Simulation summary

ZnCuO2 (P-4m2) by r2SCAN => calculated energy gap 0.4 eV
Mg2InO2(BO3) (Pm) by r2SCAN => calculated energy gap 3.1 eV
PtBaTe (P213) by HSE06 => calculated energy gap 0.9 eV
Al2Li3Na3P4 (Pmm2) by r2SCAN => calculated energy gap 1.8 eV
Cu2IBr (P-4m2) by r²SCAN+rVV10 => calculated energy gap 1.2 eV
Pb2K2O3 (I213) by HSE06 => calculated energy gap 2.3 eV
Sn3MgCs2O8 (R-3m) by r2SCAN => calculated energy gap 3.4 eV
Sc2OSe (P4/mmm) by PBE => calculated energy gap 0.0 eV
MgCs2Si4 (I222) by HSE06 => calculated energy gap 1.8 eV
In3PH2Te3 (P1) by HSE06 => calculated energy gap 2.5 eV
Al2SrS4 (Cccm) by HSE06 => calculated energy gap 5.0 eV
orthorhombic TiY2O5 (Pnma) by HSE06 => calculated energy gap 5.3 eV
CsMnVO4 (F-43m) by r2SCAN => calculated energy gap 2.2 eV
IrAsTe (Pmn21) by HSE06 => calculated energy gap 0.7 eV
HgBa2P2 (Cmc21) by DD-RSH-CAM with spin-orbit coupling => calculated energy gap 1.0 eV
Hf6Ir7Al16 (Fm-3m) by r2SCAN => calculated energy gap 0.0 eV
MgTe2 (P21/c) by HSE06 => calculated energy gap 1.8 eV
W2NaCN2 (P63/mmc) by PBE => calculated energy gap 0.0 eV
In8Ir3 (Pm-3m) by PBE => calculated energy gap 0.0 eV
YKCs2Br6 (Fm-3m) by HSE06 => calculated energy gap 5.6 eV
U2AsN2 (P-3m1) by r2SCAN => calculated energy gap 0.0 eV
AuCs2Cl (P4/mmm) by HSE06 => calculated energy gap 2.6 eV
A15 V3Sb by PBE => calculated energy gap 0.0 eV; vs lab value: band gap = 0 eV (A15, a metal, no gap)
TiSiAs (P4/nmm) by r²SCAN+rVV10 => calculated energy gap 0.0 eV